Simulation summary

Cu6Ga (space group R-3m, No. 166) was studied in PET-OMAD-S (machine-learned potential), where its C11 equals 239.0 GPa, its C12 equals 110.7 GPa, its C13 equals 76.06 GPa, its C33 equals 269.4 GPa and its C44 equals 28.66 GPa.
CCl3F3Ge (space group C2/m) (+1% uniaxial strain along [100]) was studied in rVV10, where its atomic volume equals 21.2 Å³/atom.
ZrIr3B (space group Pm-3m, No. 221) (lattice fixed to that of SmIr3B) was studied in LDA, where its calculated electronic band gap equals 0.00 eV.
Y2Pt10Cd3Ga (space group Amm2, No. 38) was studied in PET-OMat-S (machine-learned potential), where its formation energy from the elements equals -0.66 eV atom⁻¹.
Within SevenNet-l3i5 (machine-learned potential), MnCo4Ge6 (space group I-42m, No. 121) is found to have an atomic volume of 14.7 Å³/atom.
Within PBEsol+DMFT, MnCo5Ga2 (space group I4/mmm, No. 139) is found to have a largest long-lived d-shell local moment in the paramagnetic state of 3.217 μ_B and a largest instantaneous d-shell magnetic moment of 3.455 μ_B.
Within SG4, B4NP2As (space group P3m1) (at 7.5 GPa) is found to have a calculated electronic band gap of 0.00 eV.
Li2AlGaSe2Te2 (space group P1, No. 1) was studied in revPBE0, where its calculated min. direct gap equals 2.253 eV.
Within HSE06, PbFCl-type ZrOS is found to have a calculated electronic band gap of 1.55 eV.
Within r2SCAN+rVV10, ScBN2 (space group Pmma, No. 51) is found to have an atomic volume of 10.0 Å³/atom.
Within GW (G₀W₀@r2SCAN), MgHg4Zn3S8 (space group P3m1) is found to have a calculated electronic band gap of 1.35 eV.
Within RPA@r2SCAN, HgInAsSe (space group R3m, No. 160) is found to have a formation energy from the elements of -0.28 eV atom⁻¹.
Ag2TlFeS4 (space group I-4, No. 82) was studied in PBEsol+SOC, where its calculated electronic band gap equals 0.00 eV.
C11H17NS3 (space group P1, No. 1) was studied in G0W0+BSE, where its electron–hole binding energy of the lowest direct excitonic state equals 1.485 eV and its BSE refractive index at 589 nm equals 1.718.
Within MEAM (force field), MnFe4Co15 (space group P4/mmm) (remark: without LO-TO splitting) is found to have a top zone-centre optical mode of 281 cm⁻¹.
S (space group P21/c) (at 4 GPa) was studied in rev-vdW-DF2 (remark: doubtful), where its me* equals 1.29 m_e.
Within PBEsol, SnSeTe (space group C2/m, No. 12) (+1% (100) biaxial strain, out-of-plane dimension fixed) (remark: doubtful: the average over energy may be far from the value at the Fermi level itself, and can even change the other way) is found to have a density of states within about 0.2 eV of the Fermi energy of 0.458 states/eV per atom.
LiAgAlInS4 (space group I-4, No. 82) was studied in GW (G₀W₀@HSE06), where its calculated electronic band gap equals 3.57 eV.
Within HSE06, Ba2AgAu4Sb3 (space group P-4m2, No. 115) ([110] axis strained uniaxially by +1.5%) is found to have a density of states within about 0.2 eV of the Fermi energy of 0.227 states/eV per atom.
Within PET-OMat-S (machine-learned potential), Fe3Co4Pd (space group Pm, No. 6) is found to have a modulus of rigidity (Hill average) of 61.88 GPa, a modulus of elasticity (Hill average) of 166.5 GPa, a Poisson's ratio (Voigt–Reuss–Hill average) of 0.345, a longitudinal sound speed in the polycrystalline material of 5.437 km/s, a speed of sound (shear waves, polycrystal) of 2.642 km/s and a ΘD (elastic) of 386.7 K.
Within HSE06, Gd2CuO4 (space group I4/mmm, No. 139) (at 8 gigapascals) is found to have a largest single-site spin moment (m_max) of 6.838 μ_B.
Within r²SCAN, Ti2Sb2TeSe (space group Imm2) (at 0.5 GPa) is found to have a cell parameter a of 3.693 Å, a b-axis lattice constant of 5.647 Å, a c lattice constant of 12.78 Å, a theoretical density of 6.805 g/cc, an average nearest-neighbor distance of 2.732 Å and a shortest Te–neighbor distance in the first coordination shell of 2.766 Å.
CsHg (space group P-1) was studied in HSE06, where its density of states within about 0.2 eV of the Fermi energy equals 0.591 states/eV per atom, its modulus of rigidity (Hill average) equals 2.32 GPa, its modulus of elasticity (Hill average) equals 6.08 GPa, its Poisson's ratio (Voigt–Reuss–Hill average) equals 0.311, its longitudinal sound speed in the polycrystalline material equals 1.271 km/s and its speed of sound (shear waves, polycrystal) equals 0.665 km/s.
Within HSE06, Zr2Pd2InBi (space group I-42d) is found to have a calculated electronic band gap of 0.59 eV.
Within HSE06, BeHgGe2P4 (space group C2, No. 5) is found to have an atomic volume of 19.7 Å³/atom.
DyCu2Ga2 (space group I4/mmm, No. 139) was studied in PET-OMat-S (machine-learned potential), where its bulk elastic modulus equals 91 GPa.
AlB2P2Sb (space group P3m1, No. 156) was studied in PBEsol, where its formation energy from the elements equals 0.01 eV atom⁻¹.
Within HSE12s, MnAuSe4 (space group P2/m, No. 10) (moments aligned ↑↑↓) is found to have a net magnetization of 0.20 μ_B/atom.
Sr2HfTiO6 (space group P4/mmm, No. 123) (at 2.5 gigapascals) was studied in MACE-MPA-0 (machine-learned potential), where its atomic volume equals 13.1 Å³/atom.
Within PBEsol, fergusonite LuNbO4 (space group C2/c, No. 15) (lattice fixed to that of DyNbO4) is found to have a calculated min. direct gap of 3.650 eV.
Ti2Ta5 (space group I4/mmm) was studied in SG4, where its density of states within about 0.2 eV of the Fermi energy equals 1.645 states/eV per atom.
Within HSE06, ScSbS (space group P4/nmm) (+4.5% uniaxial strain along [001]) is found to have a density of states within about 0.2 eV of the Fermi energy of 0.080 states/eV per atom.